{"formula": "B4 Sc3", "sg": "Immm", "xc": "r2SCAN meta-GGA", "volume [Å^3/atom]": 12}